DFT results

compound; space group; system; method; remark; result
indium phosphide; F-43m, cubic; ordered alloy with boron at a site fraction x = 1/8 on the indium sublattice, neutral In7BP8 supercell, space group F-43m, uniaxial tension along [111], all other stress components relaxed; DFT (PBEsol); -; "true tensile stress (at 1% tensile strain) 1.11 GPa; true tensile stress (at 2.5% tensile strain) 2.77 GPa; true tensile stress (at 3.8% tensile strain) 4.10 GPa; true tensile stress (at 4.4% tensile strain) 4.72 GPa; true tensile stress (at 5% tensile strain) 5.37 GPa; true tensile stress (at 6.2% tensile strain) 6.43 GPa"
monoclinic HfO2; P21/c; Si on Hf's site next to interstitial Li, charge 0, spin 1/2, about C1 symmetry, nucleus: Si with 3 O at 1.64 to 1.67 Å and 1 Li at 2.36 Å, part of the defect and with the most spin; PBEsol on HSE06 geometries; this charge is never the stable one; net spin on the atom (in its Voronoi cell) 0.495 electrons
N_O-H complex near the a-Al2O3/a-In3GaZn2O8 interface; -; 0.1 Å from interface 1 on the amorphous In3GaZn2O8 side; TASK; "one site in one model; one charge is only metastable; the glass itself may hold the carrier; the passivant doesn't stay bonded at the defect; includes a wider rearrangement of the stack; its depth differs with its charge; the same calculation in HSE06 missed its lab check"; transition level above valence band of amorphous In3GaZn2O8 (+4/+3) 2.38 eV
α-Al2O3; R-3c; La on Al's site next to La on Al's site, in its lowest form at each charge; HSE06 hybrid DFT; not checked against measurements; "lowest principal value of the elastic dipole (positive if it expands the crystal) (charge 0) 34.2 eV; middle principal value of the elastic dipole (positive if it expands the crystal) (charge 0) 66.8 eV; highest principal value of the elastic dipole (positive if it expands the crystal) (charge 0) 70.2 eV"
SiF3–AsH2 cluster model of As-doped silicon with its Si–As bond cleaved by HF2⁻ in aqueous solution; -; 1 M etchant, 3 more waters treated explicitly, associative channel, distinct from the lowest-lying path found; PBE0-D3(BJ)/SMD//B3LYP-D4; "this method missed its lab check; rough, as a constrained structure stands in for a saddle"; Gibbs energy barrier at 25 °C (largest rise from the reactants or any minimum reached first) 34.4 kJ/mol
gallium nitride; -; pair made of a substitutional In impurity at the Ga site and a substitutional F impurity at the N site, defect charge of 0; r2SCAN meta-GGA; such values missed their lab check, which had only other elements; "initial-state Ga 2p binding-energy shift from the perfect crystal (one atom 2.1 Å from the defect's centre) 0.25 eV; initial-state Ga 2p binding-energy shift from the perfect crystal (one atom 2.2 Å from the defect's centre) 0.67 eV; initial-state Ga 2p binding-energy shift from the perfect crystal (one atom 2.3 Å from the defect's centre) 0.57 eV; initial-state Ga 2p binding-energy shift from the perfect crystal (one atom 3.3 Å from the defect's centre) -0.05 eV; initial-state Ga 2p binding-energy shift from the perfect crystal (mean over 3 atoms 3.9 Å from the defect's centre) 0.06 eV"
bare Ge(100), with buckled dimers (p(2×2)); -; "band of the C-H stretch of CH3 bonded to N (the 3rd highest in wavenumber of 3 such; one mode per cell) at the reacting site after the step Hf(NMe2)4 → Hf(NMe2)3* + NMe2*, 1.3 nm² cell"; DFT (PBEsol); "another conformer than in r2SCAN+rVV10; the product may have lower forms"; mean length of the stretching bonds 1.114 Å
C on O's site near the interface of amorphous HfO2 on amorphous InGaZnO4; -; 0.9 Å into the amorphous InGaZnO4 from interface 1; r2SCAN meta-GGA; "one site in one model; one charge is only metastable; the glass itself may hold the carrier; includes a wider rearrangement of the stack; the same calculation in HSE06 missed its lab check"; "transition level above valence band of amorphous InGaZnO4 (+4/+2) 2.46 eV; transition level above valence band of amorphous InGaZnO4 (+3/+2) 1.70 eV; transition level above valence band of amorphous InGaZnO4 (+1/0) 1.53 eV"
H/Ru(0001) (1 ML, fcc hollow); -; "N atom (in C8H23N2Si; bonded to 2 C and Si) of reacted SiH2(NEt2)2 (turned into C8H23N2Si (with H from the slab, on Ru)), coverage 0.63 × 10¹⁴ cm⁻²"; r2SCAN ΔSCF on r2SCAN+rVV10 geometries; "its lab check passed, but had no case like this; other products may be lower"; core-level N 1s binding energy (from the Fermi level, calibrated to one measured line) 398.54 eV
one Ta adatom on strained Ti(0001) (εxx = εyy = +3%); -; -; DFT (PBEsol); functionals disagree on its spin; "distance to the nearest Ti atom (at the easiest hop's saddle) 2.38 Å; height above the clean surface's outermost atom (at the easiest hop's saddle) 1.58 Å; magnitude of its Hirshfeld spin moment (at the easiest hop's saddle) 0.16 μB"
Ni(CO)4(ads) on (Ni,Si)-terminated NiSi(111) with CO(ads) already present at 6.9 nm⁻²; -; supercell area of 1.16 nm²; rev-vdW-DF2; the surface itself rearranges; "longest Ni-C bond length within the adsorbate 1.82 Å; longest C-O bond length within the adsorbate 1.15 Å"
aqueous cleavage of the Si-H bond of Si-H at a corner of a ten-atom cage cut from silicon and capped with H, as on a (111) face (a cluster model of silicon) by NH2O⁻; -; 1 M etchant, 3 more waters treated explicitly, associative channel, distinct from the lowest-lying path found; r2SCAN-D4/SMD//B3LYP-D4; this method missed its lab check; Gibbs energy barrier at 25 °C (largest rise from the reactants or any minimum reached first) 97.1 kJ/mol